formula; space group; case; functional; calculated band-gap energy [eV]
CCr₂P₂; C2/m; same cell size and shape as V₂CP₂; LDA; 0.00